Q: What does HSE06 give for InMn2AgTe4 (I-42m)?
A: The calculated energy band gap is 2.11 eV.

Q: What does r²SCAN give for Au3Sc2GaO6 (C2/m)?
A: The calculated energy band gap is 1.79 eV.